NaZn2Ta3O10 (space group P4/mmm) | SevenNet-l3i5+D3(BJ) (machine-learned potential) | formation energy: -2.11 eV atom⁻¹
Mn6PtNi (space group P4/mmm) | GGA-PBE (remark: doubtful: it includes the strain energy of another functional's geometry) | formation energy: 0.01 eV atom⁻¹
Hf2SnO6 (space group P-3m1) | SevenNet-0+D3(BJ) (machine-learned potential) | formation energy: -2.92 eV atom⁻¹
SnZnS2 (space group P4/mmm) | GGA-PBE | formation energy: 0.01 eV atom⁻¹
A15 V3Sb (space group Pm-3n) | MS2 (remark: doubtful: it includes the strain energy of another functional's geometry) | formation energy: -0.32 eV atom⁻¹
HfZrTa2Te8 (space group P2/m) | PET-OMAD-S (machine-learned potential) (remark: doubtful: it includes the strain energy of another functional's geometry) | formation energy: -0.58 eV atom⁻¹
Mn2NiAgSb2 (space group R3m) | GGA-PBEsol | formation energy: 0.08 eV atom⁻¹
AgAlTe2 (silver aluminum telluride) (space group P3m1) | BLYP | formation energy: -0.37 eV atom⁻¹
Ge2SbAuTe5 (space group P3m1) | optB88-vdW (remark: doubtful: it includes the strain energy of another functional's geometry) | formation energy: 0.01 eV atom⁻¹
FeIrPtNi (space group P2/m) | SevenNet-0 (machine-learned potential) (remark: not the ground state) | formation energy: -0.03 eV atom⁻¹
Pb2RuSnO6 (space group P4/mmm) | GGA-PBEsol (remark: doubtful: it includes the strain energy of another functional's geometry) | formation energy: -1.27 eV atom⁻¹
SnGe (space group P2/c) | GGA-PBEsol | formation energy: 0.08 eV atom⁻¹
Ti5NbC3N3 (space group P3m1) | r²SCAN (remark: doubtful: it includes the strain energy of another functional's geometry) | formation energy: -1.45 eV atom⁻¹
HfZrO4 (space group I41/amd) | SevenNet-0 (machine-learned potential) | formation energy: -3.41 eV atom⁻¹
LaSi2TaO8 (space group I-4) | LAK (remark: doubtful: it includes the strain energy of another functional's geometry) | formation energy: -3.14 eV atom⁻¹
La2ScTiO6 (space group P4/mmm) | MACE-MPA-0 (machine-learned potential) | formation energy: -3.43 eV atom⁻¹
ScBP2 (space group C2/m) | GGA-PBE | formation energy: -0.60 eV atom⁻¹
SrCoSO2 (space group P4/mmm) | DFT-LDA | formation energy: -1.45 eV atom⁻¹
Pb2SnSe2Te (space group Imm2) | GGA-PBEsol | formation energy: -0.43 eV atom⁻¹
LuTaO4 (lutetium tantalate) (space group P2_1/c) | GGA-PBE | formation energy: -3.21 eV atom⁻¹
BaMnAu2 (space group P4/mmm) | GGA-PBEsol | formation energy: -0.14 eV atom⁻¹
SrAl2TiO6 (space group I-42m) | GGA-PBEsol | formation energy: -2.94 eV atom⁻¹
AsGaSe2Te (space group R3m) | PET-MAD-S 1.6 (machine-learned potential) (remark: doubtful: it includes the strain energy of another functional's geometry) | formation energy: -0.27 eV atom⁻¹
Ta4CoP (space group P4/mcc) | GGA-PBE | formation energy: -0.47 eV atom⁻¹
PtCuAl4 (space group P4/mmm) | GGA-PBE (remark: doubtful: it includes the strain energy of another functional's geometry) | formation energy: -0.32 eV atom⁻¹
Sc6Lu2CN (space group Fm-3m) | r²SCAN | formation energy: -0.40 eV atom⁻¹
CaCdZn6S8 (space group P-42m) | PBE+D3(BJ) | formation energy: -0.96 eV atom⁻¹
Co3RuSi4 (space group R3) | GGA-PBE | formation energy: -0.58 eV atom⁻¹
GeBi2Se2Te2 (space group I-4m2) | PET-OMAD-S (machine-learned potential) | formation energy: -0.11 eV atom⁻¹
ZrTa3Si4 (space group Pmm2) | GGA-PBEsol | formation energy: -0.37 eV atom⁻¹
Heusler TaRu2Al (space group Fm-3m) | PET-OMat-S (machine-learned potential) | formation energy: -0.72 eV atom⁻¹
Ta7W (space group Im-3m) | MACE-MPA-0 (machine-learned potential) | formation energy: -0.02 eV atom⁻¹